Computed values

r2SCAN gives CeNiP [P63/mmc] a magnetic moment of 0.3 μB per atom.
r2SCAN gives tetragonal MgBe$_{3}$H$_{8}$ [P-4] a magnetic moment of 0.0 μB per atom.
r2SCAN gives orthorhombic CaMnCo$_{4}$ [Cmmm] a magnetic moment of 1.8 μB per atom.
PBEsol gives orthorhombic ZrTiAs [Pnma] a magnetic moment of 0.0 μB per atom.
r2SCAN predicts that tetragonal Cu$_{2}$Mn$_{2}$OTe$_{2}$ [I4/mmm] has a magnetic moment of 0.0 μB per atom.
r2SCAN predicts that trigonal LiYTe$_{2}$ [P-3m1] has a magnetic moment of 0.0 μB per atom.
r2SCAN+rVV10 gives Ba2NiWO6 [Fm-3m] a magnetic moment of 0.0 μB per atom.
r2SCAN+rVV10 predicts that As2S [P-1] has a magnetic moment of 0.0 μB per atom.
r2SCAN+rVV10 predicts that rhombohedral PbGe$_{2}$I$_{6}$ [R-3m] has a magnetic moment of 0.0 μB per atom.
r2SCAN gives monoclinic Pd$_{2}$AuIn$_{4}$Ga$_{2}$ [C2/m] a magnetic moment of 0.0 μB per atom.
r2SCAN predicts that orthorhombic MnRh [Pnma] has a magnetic moment of 0.0 μB per atom.
PBE gives hexagonal Zr$_{6}$GeSb$_{2}$ [P-62m] a magnetic moment of 0.0 μB per atom.
r2SCAN gives LiSc2NbO6 [Pmn21] a magnetic moment of 0.0 μB per atom.
r2SCAN+U predicts that monoclinic Ba$_{2}$Co$_{2}$O$_{5}$ [P2$_{1}$/c] has a magnetic moment of 0.0 μB per atom.
PBE predicts that rhombohedral zirconium monobromide [R-3m] has a magnetic moment of 0.0 μB per atom.
r2SCAN+U predicts that cubic MnP$_{2}$O$_{7}$ [Pa-3] has a magnetic moment of 0.3 μB per atom.
r2SCAN predicts that orthorhombic Nb$_{3}$Ni$_{4}$Ge$_{2}$Sb$_{2}$ [Pmm2] has a magnetic moment of 0.0 μB per atom.
PBE gives monoclinic AgCl$_{3}$ [C2] a magnetic moment of 0.0 μB per atom.
r2SCAN predicts that orthorhombic Sr$_{2}$Ir$_{2}$SnC [Immm] has a magnetic moment of 0.0 μB per atom.
r2SCAN+U gives K2FeIO6 [P-31c] a magnetic moment of 0.0 μB per atom.
r2SCAN+U gives Mn2TiO4 [Imma] a magnetic moment of 0.0 μB per atom. In experiments on Mn2TiO4 (spinel, Fd-3m), the saturation moment per atom is 0.071 μB (4.2 K, saturation).
r2SCAN gives rhombohedral LuYN$_{2}$ [R-3m] a magnetic moment of 0.0 μB per atom.
r2SCAN predicts that ZnPd2O4 [I41/amd] has a magnetic moment of 0.0 μB per atom.
r2SCAN predicts that cubic Sr$_{4}$Sb$_{3}$ [I-43d] has a magnetic moment of 0.0 μB per atom.